Compound & Case & Functional & Remark & Result \\
\hline
gaseous InF3(py) & name: trifluoro(pyridine)indium & ωB97X-D3(BJ) & - & Hirshfeld charge of the indium atom 0.76 e; charge on each fluorine atom by Hirshfeld partitioning -0.38 e; Hirshfeld charge on the pyridine ligand 0.36 e \\
Al2O3 on 4H-SiC(0001) & O atom (bonded to 2 Al at 1.74 to 1.79 Å with an angle of 114°; 3.1 Å into the amorphous Al2O3 from the interface at the Si face (0001) of 4H-SiC) in a stack & PBEsol ΔSCF on HSE06 geometries & atoms' shifts narrowly missed their lab check; one small model of the interface & O 1s binding energy shift relative to the average inside the amorphous Al$_{2}$O$_{3}$ -1.33 eV; initial-state component of the oxygen 1s chemical shift from the mean peak position inside the amorphous Al$_{2}$O$_{3}$ -0.90 eV; total minus initial-state O 1s core-level shift (both relative to the mean line inside the amorphous Al$_{2}$O$_{3}$) -0.43 eV \\
gaseous TeO(OH)2 & name: dihydroxooxotellurium & PBE0-D3(BJ)//ωB97X-D3(BJ) & not checked against measurements & ionization energy without geometry relaxation 10.31 eV; IE_ad 9.90 eV; EA_adiab 1.19 eV; vertical detachment energy (VDE) of the anion 2.77 eV \\
bare Pt(111) slab & one impact of a neutral 6.8 eV Xe atom, incident at 45° from the normal, on a line that passes 1.40 Å from Pt at the top and 1.12 Å from Pt at the top, slab at 0 K, depths below the host's highest atom, negative above it & r2SCAN molecular dynamics & one trajectory, not a mean & projectile depth in the 1.3 fs snapshot -4.31 Å; projectile depth in the 24 fs snapshot -3.80 Å; projectile depth in the 44.4 fs snapshot -3.33 Å; projectile depth in the 64.8 fs snapshot -2.87 Å; projectile depth in the 85.7 fs snapshot -2.42 Å; projectile depth in the 107.9 fs snapshot -2.01 Å \\
tetragonal (P4mm) BaTiO$_{3}$(001) sandwiched between SrO-terminated SrVO$_{3}$(001) electrodes under short-circuit conditions & 17 cation planes thick, ending in TiO2, cubic perovskite SrVO3 strained to fit the film, abrupt single-domain model & r2SCAN+rVV10 & the same calculation in HSE06 missed its lab check; sensitive to spin; carriers spilled into the film in r2SCAN+rVV10, so barriers and fields reflect a pinned band edge, not the interface & electron SBH at the interface on the tail side of the polarization vector 0.35 eV; electron barrier height for polarization directed toward the interface -0.25 eV; p-type Schottky barrier with polarisation pointing away from the interface 1.86 eV; p-type SBH (polarization into the interface) 2.47 eV \\
pseudomorphic Ni overlayer on bare WC(0001)-W & 2 monolayers & r2SCAN+rVV10 & - & surface work function 3.90 eV; d$_{min}$ between first-ML atoms and substrate W 2.56 Å; Bader charge q per atom, first atomic layer -0.28 e; top-layer spin magnetic moment per atom (Hirshfeld, absolute value) 1.03 μ_B; top-layer ε$_{d}$ relative to E$_{F}$ -1.79 eV \\
surface decomposition of AlHCl$_{2}$* to AlHCl* + Cl* on the Al termination of Al$_{3}$Ta(110) & - & harmonic transition-state theory on RPBE//rev-vdW-DF2 & - & decadic logarithm of the forward rate coefficient in s⁻¹ at 200 °C 7.6; decadic logarithm of the forward rate coefficient in s⁻¹ at 300 °C 8.6; decadic logarithm of the forward rate coefficient in s⁻¹ at 400 °C 9.2; base-10 logarithm of the per-site reverse rate constant in s⁻¹ at 300 °C and unit coverages 12.1; common logarithm of the reaction probability per molecule striking the surface from the gas at 300 °C 0.0 \\
gas-phase reaction WSF$_{4}$⁻ → WSF$_{3}$ + F⁻ & - & ωB97M-V//ωB97X-D3(BJ) & not checked against measurements & ΔE of dissociation at 0 K 4.44 eV \\
bare TiN(100) surface & N atom (bonded to C and N, and to Ti of the surface) of intact adsorbed 1,2,4-triazole, coverage 0.86 per nm² & r2SCAN ΔSCF on r2SCAN+rVV10 geometries & its lab check passed, but had no case like this & N 1s core-level binding energy relative to E$_{F}$ (calibrated against one experimental peak) 400.44 eV; E$_{B}$(N 1s) − E$_{B}$(substrate N 1s) 3.22 eV; initial-state component of the N 1s binding energy shift with respect to the substrate line 2.63 eV; final-state component of the N 1s CLS (referenced to the substrate line) 0.59 eV \\
gaseous MoF5(NHtBu) & name: (tert-butylamido)pentafluoromolybdenum & B2GP-PLYP-D3(BJ)//ωB97X-D3(BJ) & not checked against measurements & ionization energy without geometry relaxation 10.62 eV; EA_v 2.61 eV; EA_adiab 3.31 eV; vertical detachment energy (VDE) of the anion 3.58 eV \\
romarchite (stannous oxide) & Bi$_{\mathrm{Sn}}$, with the pure elements as reservoirs & DFT-HSE06 & an unsure finite-size correction; not checked against measurements & defect formation energy at mid-gap 1.24 eV; defect charge state q (E$_{F}$ at midgap) 1 e; formation energy (charge +1, Fermi level at VBM) 1.07 eV \\
interstitial C at the Σ7 (321)[-111] symmetric tilt grain boundary in CsCl-type NiAl & 1.09 solute atoms per nm² & PBEsol + Landauer transport & the same calculation in r2SCAN missed its lab check on pure metals' clean boundaries; may not be converged & added area-specific resistance vs. the undoped boundary 0.141 fΩ m²; RA 0.850 fΩ m²; mean electron reflectance 47.1 %; areal Landauer conductance 0.5542 ×10¹⁵ S/m² \\